Simulation summary

Within r²SCAN, Li10Ge5IrO18 in P1 is found to have a density of 4.94 g/cm^3, a formation energy ΔE_cp relative to the most competing phases of 41 meV per atom and an energy of cohesion of 4.67 eV per atom.
Within r²SCAN, Co5O8P in I-4m2 is found to have a density of 5.40 g/cm^3 and an energy of cohesion of 4.97 eV per atom.
Within r²SCAN, Be4SeF6 in F-43m is found to have a V/N of 16.0 A^3/atom.
Within PBEsol+DMFT at 600 K, paramagnetic, 2H-barium manganite in P63/mmc (double counting: following, kelvin: 600) is found to have a paramagnetic DFT+DMFT gap of 1.4 eV, a largest screened local moment along one axis from paramagnetic DMFT of 2.9 Bohr magnetons and a largest unscreened (instantaneous) local moment along one axis within DMFT of 3.10 Bohr magnetons.
AgBiS2 (silver bismuth sulfide) in R-3m was studied in HSE, where its total magnetic moment per atom equals 0.00 Bohr magnetons per atom.
Within r²SCAN, EuZrB2O6 in R-3c (remark: the magnetic order is undecided) is found to have a total magnetic moment per atom of 0.70 Bohr magnetons per atom.
copper iridium fluoride (CuIrF6) in P-1 was studied in r²SCAN, where its highest magnetic moment on any atom equals 0.75 Bohr magnetons, its saturation magnetisation μ_0M_s equals 0.24 T and its ferromagnetic stabilization energy relative to the lowest competing magnetic order equals 8 meV per magnetic atom.
Within DD-RSH-CAM with spin-orbit coupling, bismuthinite (bismuth sulfide) in Pnma is found to have a calculated energy by which the lowest direct gap exceeds the band gap with the DD-RSH-CAM functional of 0.02 eV.
Within r²SCAN, MnFe3N4 in I-42m is found to have an E_form of -0.21 eV per atom.
Within GGA-PBE, Hf2Ti2Nb2Mo3 intermetallic in I4/mmm is found to have an E_form of -0.04 eV per atom.
Within r2SCAN+D4, copper gold tantalum selenide (CuAu2TaSe4) in P-42m is found to have an E_form of -0.42 eV per atom.
Zr2CoGe2 in C2/m was studied in r²SCAN, where its shear modulus of elasticity equals 85 GPa and its modulus of elasticity equals 213 GPa.
CdHg2Se2Cl2 in I212121 was studied in GGA-PBE, where its total magnetic moment per atom equals 0.00 Bohr magnetons per atom.
ordered Hf0.2Ti0.8P in R-3m was studied in r²SCAN, where its shear modulus of elasticity equals 91 GPa and its modulus of elasticity equals 226 GPa.
Within LAK, Rb3P (rubidium phosphide) in P63/mmc is found to have a V/N of 39.8 A^3/atom.
Within r²SCAN, Lu3CsAs2Se2 in R-3m is found to have a high-frequency dielectric constant ε_∞ (r2SCAN) of 8.60.